First-principles data

| formula | space group | system | functional | result |
|---|---|---|---|---|
| monoclinic Na$_{2}$ScBiSe$_{2}$S$_{2}$ | P2/m, No. 10 | biaxially strained by +1.5% in the (001) plane | HSE06 | calculated lowest direct band-gap energy E$_{dir}$ 2.662 eV; 50th-percentile optical transition energy 5.197 eV; strain energy per atom 3.287 meV per atom; average in-plane stress (tensile positive) 1.595 GPa |
| CdHg3MgTe5 | R3m | - | HSE06 | calculated lowest direct band-gap energy E$_{dir}$ 0.495 eV |